Computed values

1. ZrSi4GeN8 (I-4): PET-MAD-S 1.6 (machine-learned potential) (remark: doubtful: the cell and its end members may not have kept one structure) energy of mixing from Si2GeN4 and ZrSi2N4 in the I-42d structure 80.41 meV/atom